At the r2SCAN with spin–orbit coupling level, holes in Ag1 La3 S7 Sn1 (P63, no. 173) shows a maximum power factor divided by relaxation time at 300 K of 7.9 ×10¹⁰ W/(m K² s), a maximum power factor divided by relaxation time at 600 K of 14 ×10¹⁰ W/(m K² s) and a maximum power factor divided by relaxation time at 900 K of 15 ×10¹⁰ W/(m K² s).
At the r2SCAN with spin–orbit coupling level, holes in B1 O2 Se1 Y1 (Cmc21, no. 36) shows a maximum power factor divided by relaxation time at 300 K of 6.8 ×10¹⁰ W/(m K² s), a maximum power factor divided by relaxation time at 600 K of 12 ×10¹⁰ W/(m K² s) and a maximum power factor divided by relaxation time at 900 K of 17 ×10¹⁰ W/(m K² s).
At the HSE06 with spin–orbit coupling level, holes in Ca1 Cu1 Se3 Y1 (Cmcm, no. 63) shows a maximum power factor divided by relaxation time at 300 K of 5.1 ×10¹⁰ W/(m K² s), a maximum power factor divided by relaxation time at 600 K of 16 ×10¹⁰ W/(m K² s) and a maximum power factor divided by relaxation time at 900 K of 27 ×10¹⁰ W/(m K² s).
According to r2SCAN with spin–orbit coupling, holes in Hf3 N2 O3 (Cm, no. 8) has a maximum power factor divided by relaxation time at 300 K of 18 ×10¹⁰ W/(m K² s), a maximum power factor divided by relaxation time at 600 K of 33 ×10¹⁰ W/(m K² s) and a maximum power factor divided by relaxation time at 900 K of 42 ×10¹⁰ W/(m K² s).
According to r2SCAN with spin–orbit coupling, holes in B2 C2 Sr1 (I4/mcm, no. 140) (remark: The undoped crystal's own electrons and holes change the coefficient by 10 μV/K or more up to 10¹⁸ per cm³ at 600 K and up to 10¹⁹ at 900 K, and the second set's often at heavier doping and lower temperature too. Those values hang on the gap, and on giving electrons and holes the same relaxation time. r2SCAN usually makes a gap too narrow. HSE06 gives these bands a gap of 0.85 eV) has a maximum power factor divided by relaxation time at 300 K of 27 ×10¹⁰ W/(m K² s), a maximum power factor divided by relaxation time at 600 K of 88 ×10¹⁰ W/(m K² s) and a maximum power factor divided by relaxation time at 900 K of 140 ×10¹⁰ W/(m K² s).
At the r2SCAN with spin–orbit coupling level, holes in ordered In0.5Ga0.5F3 (R-3, no. 148) (remark: The holes are so heavy that they may hop rather than move in bands, which the calculation assumes) shows a maximum power factor divided by relaxation time at 300 K of 16 ×10¹⁰ W/(m K² s), a maximum power factor divided by relaxation time at 600 K of 15 ×10¹⁰ W/(m K² s) and a maximum power factor divided by relaxation time at 900 K of 13 ×10¹⁰ W/(m K² s).
According to r2SCAN with spin–orbit coupling, holes in As2 Ba1 Ga2 O7 (R32, no. 155) has a maximum power factor divided by relaxation time at 300 K of 18 ×10¹⁰ W/(m K² s), a maximum power factor divided by relaxation time at 600 K of 23 ×10¹⁰ W/(m K² s) and a maximum power factor divided by relaxation time at 900 K of 23 ×10¹⁰ W/(m K² s).
At the r2SCAN with spin–orbit coupling level, holes in SrPd (Cmcm) (remark: The undoped crystal's own electrons and holes change the coefficient by 10 μV/K or more up to 10²¹ per cm³ at 300 K, up to 10²¹ at 600 K and up to 10²¹ at 900 K, and the second set's often at heavier doping and lower temperature too. Those values, of which some even have their sign reversed, hang on the overlap, and on giving electrons and holes the same relaxation time) shows a maximum power factor divided by relaxation time at 300 K of 9.8 ×10¹⁰ W/(m K² s), a maximum power factor divided by relaxation time at 600 K of 16 ×10¹⁰ W/(m K² s) and a maximum power factor divided by relaxation time at 900 K of 10 ×10¹⁰ W/(m K² s).
At the r2SCAN with spin–orbit coupling level, holes in Ca2 Sn1 Te3 (Immm, no. 71) (remark: The undoped crystal's own electrons and holes change the coefficient by 10 μV/K or more up to 10¹⁸ per cm³ at 900 K, and the second set's often at heavier doping and lower temperature too. Those values hang on the gap, and on giving electrons and holes the same relaxation time. r2SCAN usually makes a gap too narrow. HSE06 gives these bands a gap of 1.51 eV) shows a maximum power factor divided by relaxation time at 300 K of 50 ×10¹⁰ W/(m K² s), a maximum power factor divided by relaxation time at 600 K of 80 ×10¹⁰ W/(m K² s) and a maximum power factor divided by relaxation time at 900 K of 93 ×10¹⁰ W/(m K² s).
At the HSE06 with spin–orbit coupling level, conduction electrons in Bi1 O4 Sc1 (P2/c, no. 13) shows a maximum power factor divided by relaxation time at 300 K of 4.1 ×10¹⁰ W/(m K² s), a maximum power factor divided by relaxation time at 600 K of 14 ×10¹⁰ W/(m K² s) and a maximum power factor divided by relaxation time at 900 K of 27 ×10¹⁰ W/(m K² s).
At the HSE06 with spin–orbit coupling level, holes in Bi2 O1 Sr4 (I4mm, no. 107) shows a maximum power factor divided by relaxation time at 300 K of 4.7 ×10¹⁰ W/(m K² s), a maximum power factor divided by relaxation time at 600 K of 13 ×10¹⁰ W/(m K² s) and a maximum power factor divided by relaxation time at 900 K of 20 ×10¹⁰ W/(m K² s).
According to HSE06 with spin–orbit coupling, holes in delta′-SrSiO3 (P21/c, no. 14) (remark: The holes are so heavy that they may hop rather than move in bands, which the calculation assumes) has a maximum power factor divided by relaxation time at 300 K of 7.1 ×10¹⁰ W/(m K² s), a maximum power factor divided by relaxation time at 600 K of 7.0 ×10¹⁰ W/(m K² s) and a maximum power factor divided by relaxation time at 900 K of 6.4 ×10¹⁰ W/(m K² s).